Computed values

* BaAu2 in P6/mmm, #191: r²SCAN formation energy per atom -0.82 eV/atom
* CsAu3Tl2P2 in R-3m, #166: HSE theoretical energy gap 1.06 eV
* Ni3Cr2S6 in P-31m, #162: r²SCAN+rVV10 maximum magnetic moment on an individual atom 2.60 Bohr magnetons, magnetic polarization J 0.00 T, energy advantage of parallel spin alignment over the best alternative arrangement -62 meV per magnetic atom
* B2C in Cm, #8: HSE theoretical lowest direct bandgap 3.72 eV, ρ 1.96 g/cc, formation energy ΔEcp relative to the most competing phases 348 meV/atom
* KTa2O4Cl2F in I4/mmm, #139: r²SCAN+rVV10 formation energy per atom -2.79 eV/atom
* NiHfO3 in R-3: r²SCAN+U maximum magnetic moment on an individual atom 1.72 Bohr magnetons, magnetic polarization J 0.00 T, energy advantage of parallel spin alignment over the best alternative arrangement -2 meV per magnetic atom
* BaMgTiO4 in I-4, #82: HSE theoretical lowest direct bandgap 6.08 eV
* Cr2SiO4 in Fddd: HSE formation energy per atom -2.35 eV/atom
* nickel manganite in Cmc21, #36: r²SCAN+U formation energy per atom -1.73 eV/atom
* La2Ni2O5 in Cmmm, #65: r²SCAN+U ρ 7.03 g/cc, formation energy ΔEcp relative to the most competing phases 114 meV/atom
* CsMnO2 in I41/amd, #141: r²SCAN+U formation energy per atom -1.77 eV/atom
* NbOCl2 in C2/c: HSE theoretical lowest direct bandgap 1.92 eV
* In3PO4 in R3, #146: r²SCAN+U net spin moment 0.00 μB/atom
* GdB2C in Pmma, #51: r²SCAN K0 155 GPa
* S2O3Cl4 in P-1, #2: r²SCAN+D4 ρ 2.25 g/cc, formation energy ΔEcp relative to the most competing phases 71 meV/atom
* magnesium hydride in I41/amd, #141: r²SCAN net spin moment 0.00 μB/atom